First-principles data

When a (11$\bar{2}$0)-oriented HfMoN$_2$ surface (space group No. 187) (slab thickness = 5.5 Å) is calculated with PBEsol, the mean density of states in a window of roughly ±0.2 eV centred on E$_F$ is 0.258 states/eV per atom. We ran PBE on a (100)-oriented WMo$_2$Ni$_2$ surface (space group No. 12) (slab thickness = 11.9 Å) and found that its mean density of states in a window of roughly ±0.2 eV centred on E$_F$ is 0.904 states/eV per atom. When a (001) film of CuAuSn (about 13 Å thick) is calculated with WC, the mean density of states in a window of roughly ±0.2 eV centred on E$_F$ is 0.339 states/eV per atom. When a (100)-oriented NbNiAl$_2$ surface (space group No. 119) (slab thickness = 3.8 Å) is calculated with r²SCAN (remark: doubtful), the mean density of states in a window of roughly ±0.2 eV centred on E$_F$ is 0.485 states/eV per atom. When a (001)-oriented Ti$_2$NbCN$_2$ surface (space group No. 71) (slab thickness = 18.3 Å) is calculated with PBE, the mean density of states in a window of roughly ±0.2 eV centred on E$_F$ is 0.428 states/eV per atom. When a (010)-oriented TaGeSi surface (space group No. 43) (slab thickness = 4.4 Å) is calculated with LDA, the mean density of states in a window of roughly ±0.2 eV centred on E$_F$ is 0.575 states/eV per atom. When a (001)-oriented TaNb$_2$ surface (space group No. 69) (slab thickness = 7.0 Å) is calculated with LDA (VWN), the mean density of states in a window of roughly ±0.2 eV centred on E$_F$ is 1.224 states/eV per atom. We ran PBE on a (100)-oriented FeB-type titanium monosilicide surface (slab thickness = 9.7 Å) and found that its mean density of states in a window of roughly ±0.2 eV centred on E$_F$ is 0.561 states/eV per atom. We ran PBEsol+SOC on a (111) film of Sc3Al (about 10 Å thick) and found that its mean density of states in a window of roughly ±0.2 eV centred on E$_F$ is 1.544 states/eV per atom. We ran PBE on a (111)-oriented L12 Ni$_3$Mn surface (slab thickness = 4.0 Å) and found that its mean density of states in a window of roughly ±0.2 eV centred on E$_F$ is 1.158 states/eV per atom, its spin polarization near E$_F$ is -43.92 % and its largest on-site spin moment is 3.529 μ_B. When a (10-10) film of Ru (about 12 Å thick, with Cu for the outermost Ru) is calculated with PBEsol, the mean density of states in a window of roughly ±0.2 eV centred on E$_F$ is 1.028 states/eV per atom. We ran SCAN on Si2CGe (space group P-4m2) and found that its mean density of states in a window of roughly ±0.2 eV centred on E$_F$ is 0.057 states/eV per atom. When a (11$\bar{2}$0)-oriented Ti$_2$NCl surface (space group No. 187) (slab thickness = 7.5 Å) is calculated with PBE, the mean density of states in a window of roughly ±0.2 eV centred on E$_F$ is 0.804 states/eV per atom. We ran PBE+D3(BJ) on a sheet of PtSTe (space group P3m1) (2 layers) (remark: doubtful) and found that its mean density of states in a window of roughly ±0.2 eV centred on E$_F$ is 0.189 states/eV per atom. We ran PBE+D3 on a (100)-oriented CrB-type strontium monosilicide surface (space group No. 63) (slab thickness = 4.8 Å) and found that its mean density of states in a window of roughly ±0.2 eV centred on E$_F$ is 1.276 states/eV per atom. When IrCu (space group R-3m) is calculated with LDA (VWN), the mean density of states in a window of roughly ±0.2 eV centred on E$_F$ is 1.174 states/eV per atom and the avg. Fermi velocity v$_F$ is 3.705 10⁵ m/s. When a (111)-oriented MoCo$_3$ surface (space group No. 221) (slab thickness = 4.1 Å) is calculated with PBEsol, the mean density of states in a window of roughly ±0.2 eV centred on E$_F$ is 1.285 states/eV per atom, the spin polarization near E$_F$ is -48.63 % and the largest on-site spin moment is 0.847 μ_B. We ran PBE on a (001) film of LuN (about 10 Å thick, with Ti for the outermost Lu) and found that its mean density of states in a window of roughly ±0.2 eV centred on E$_F$ is 0.326 states/eV per atom. We ran PBE on the (110) surface of HfTiN2 (space group P4/mmm) (8.8 Å film) (remark: doubtful: the k-mesh, or the interpolation on it, may be too coarse) and found that its mean density of states in a window of roughly ±0.2 eV centred on E$_F$ is 0.509 states/eV per atom. When Hf4TiC5 (space group C2/m) is calculated with PBEsol, the mean density of states in a window of roughly ±0.2 eV centred on E$_F$ is 0.143 states/eV per atom. We ran AM05 on a (010)-oriented ordered Na$_{0.5}$Li$_{0.5}$Ga$_4$ surface (space group No. 12) (slab thickness = 4.2 Å) (remark: doubtful) and found that its mean density of states in a window of roughly ±0.2 eV centred on E$_F$ is 0.187 states/eV per atom. We ran PW91 on B2 CoFe (space group No. 221) and found that its mean density of states in a window of roughly ±0.2 eV centred on E$_F$ is 0.734 states/eV per atom, its spin polarization near E$_F$ is -63.12 % and its largest on-site spin moment is 2.741 μ_B. Experiment gives CoFe (Pm-3m) an ordered moment of 2.9 μB (for Fe, ordered alloy, neutron diffraction and magnetometer). We ran PBE on a (110)-oriented rock-salt titanium mononitride surface (space group No. 225) (slab thickness = 7.5 Å) and found that its mean density of states in a window of roughly ±0.2 eV centred on E$_F$ is 0.516 states/eV per atom. We ran WC on a (100) slab of Ge2 Mo1 Si2 Ta1 (thickness ≈ 8 Å, indices referred to the ordered cell) and found that its mean density of states in a window of roughly ±0.2 eV centred on E$_F$ is 0.596 states/eV per atom.